## GaIn2As2Sb (P3m1, No. 156)
r²SCAN results
ΔH_f: -0.28 eV/atom